DFT results

optB88-vdW//rev-vdW-DF2 predicts that H abstraction from adsorbed cyclopentadiene by the Rh(211) surface to form Cp(ads) and H(ads) (remark: the same calculation in rev-vdW-DF2 missed its lab check) has an intrinsic activation energy of the surface step, from the adsorbed reactant of 0.67 eV and an energy of the activated complex relative to the reactant in the gas phase of -2.05 eV.